Calculated properties

1. YZn3 [Pnma, no. 62]: r2SCAN meta-GGA calculated bandgap energy 0.00 eV
2. YIr2O6 (11-20) surface [P-31m, no. 162], 10.4 Å slab: r2SCAN meta-GGA (remark: not the ground state; doubtful: the gap is so narrow that the bands may be crossed or inverted) calculated bandgap energy 0.12 eV
3. TlHgInBr6 [P312, no. 149]: HSE06 hybrid DFT calculated bandgap energy 2.92 eV
4. Rb2TcBr2I4 (001) surface [C2/m, no. 12], 6.3 Å slab: r2SCAN meta-GGA calculated bandgap energy 0.00 eV
5. FeCN2 [P63/mmc], (11-20) surface, 7.6 Å film: HSE06 hybrid DFT (remark: not the ground state; doubtful) calculated bandgap energy 2.11 eV
6. SrMgZn2F8 [Cmmm], (010) surface, 3.5 Å film: HSEsol calculated bandgap energy 5.72 eV
7. LaPtAs, (110) surface slab, ca. 7 Å thick, in the ordered crystal's own setting, outermost La sites occupied by Gd: DFT (PBEsol) calculated bandgap energy 0.00 eV
8. ZrNiAuAl [P-3m1, no. 164]: HISS+SOC calculated bandgap energy 0.00 eV
9. NbFeS5 [P21/m], sheet, 1 layer: r2SCAN+rVV10 calculated bandgap energy 0.00 eV
10. Pb6STe5 [P-3m1], (10-10) surface, 7.8 Å film: HISS+SOC calculated bandgap energy 0.88 eV
11. ordered In0.25Ga0.75P0.5As0.5 (010) surface [Cm, no. 8], 10.0 Å slab: HSE06@PBE calculated bandgap energy 1.53 eV
12. Y2C3N6 [R-3c, no. 167]: HSE06 hybrid DFT calculated bandgap energy 5.27 eV
13. Tl3WO3F3 [R3, no. 146]: r2SCANh calculated bandgap energy 4.24 eV
14. CdAlInO4 [Imma, no. 74]: WC calculated bandgap energy 1.50 eV
15. HfZrSSe3 [Cm], sheet, 3 layers: HSE06+D3 calculated bandgap energy 1.24 eV
16. Ti3CoPd2 [P4/mmm]: HSE06 hybrid DFT calculated bandgap energy 0.00 eV
17. Nb4Rh [R-3m, no. 166]: HISS calculated bandgap energy 0.00 eV
18. ordered In0.2Al0.8P (100) surface [I-4, no. 82], 4.4 Å slab: HISS calculated bandgap energy 1.70 eV
19. Sc4RhPt2Zn (10-10) surface [R-3m, no. 166], 5.3 Å slab: DFT (PBEsol) calculated bandgap energy 0.00 eV
20. Co2Pt3Cu [P4/mmm, no. 123]: HSE06 hybrid DFT calculated bandgap energy 0.00 eV
21. RuIrCuAl (110) surface [P4mm, no. 99], 8.1 Å slab: vdW-DF3-opt1 calculated bandgap energy 0.00 eV
22. HgSbP (11-20) surface [P3m1, no. 156], 9.6 Å slab: HSE06 hybrid DFT calculated bandgap energy 0.28 eV
23. TiAgIn [C2/m]: HSE12 calculated bandgap energy 0.00 eV
24. MgCdSSe [Cm], (010) surface, 10.4 Å film: DFT (PBEsol) calculated bandgap energy 2.14 eV
25. TiTa6W5 [Immm], (001) surface, 13.6 Å film: HISS calculated bandgap energy 0.00 eV
26. Ruddlesden–Popper NaPrTiO4 (100) surface, 9.3 Å slab: DFT (PBEsol) calculated bandgap energy 0.00 eV
27. Ba2ZnBi2 (100) surface [Cmc2_1, no. 36], 9.7 Å slab: DFT (PBEsol) calculated bandgap energy 0.38 eV
28. La5IrGa2 (010) surface [Pbam, no. 55], 18.1 Å slab: HSE12s calculated bandgap energy 0.00 eV
29. TiGe [Cmcm, no. 63]: PBEsol+DMFT calculated bandgap energy 0.00 eV
30. Ba2CaO3 [Immm, no. 71]: r2SCAN meta-GGA calculated bandgap energy 2.50 eV
31. Fe2Co3Ir7 [Cmmm, no. 65]: HSE06 hybrid DFT calculated bandgap energy 0.00 eV
32. MgYAl (10-10) surface [P-62m, no. 189], 19.0 Å slab: HSE12s calculated bandgap energy 0.00 eV